First-principles data

Q: What does PBE0-D3(BJ)/SMD//B3LYP-D4 give for the aqueous cleavage of the Si-H bond of SiH-H on an edge of a ten-atom cage cut from silicon and capped with H, as on a (100) face (a cluster model of silicon) by F⁻ (3 extra explicit H2O, [etchant] = 1 M, associative pathway) (remark: this method missed its lab check; the change with temperature is unreliable)?
A: The log10 of the per-bond transition state theory rate in s⁻¹ at 80 °C in 1 M etchant is -5.6.

Task: estimate the HSE06 on r2SCAN+rVV10 geometries result for tetragonal (P42/nmc) ZrO2 with Y on 6.25% of the cation sites, Ce on 3.12% of the cation sites and compensating vacancies on 1.56% of the O sites (stress-free, one quasi-random Zr29Y2CeO63 cell) (remark: not checked against measurements).
Answer: highest occupied electronic level measured from that of the polar Pca2_1 structure, with energies lined up at the anions -0.15 eV and lowest unoccupied level relative to that of the polar Pca21 phase, aligned at the anions 0.34 eV

Task: estimate the ωB97M-V//ωB97X-D3(BJ) result for gaseous RuO(OH) (name: hydroxooxoruthenium) (remark: a ground state's spin is unsure).
Answer: ground-state multiplicity 2

Task: estimate the optB88-vdW//rev-vdW-DF2 result for Mo5Si3(100) (I4/mcm, no. 140) (outer planes as cut: Mo2/Mo2Si2/Mo2/Si2 at depths of 0.0/0.7/1.5/2.4 Å, axes: 9.7 × 9.7 × 4.9 Å) (remark: not checked against measurements).
Answer: surface energy (at mid-range chemical potentials) 2.9 J/m²